Ta-on-Si substitutional defect at a C11b MoSi2 (112)/[1-10] symmetric tilt boundary, 1.22 at/nm² of solute
functional: RPBE
remark: not checked against measurements
segregation energy from the same sort of site in bulk MoSi2 (negative if bound) (most stable site): -2.09 eV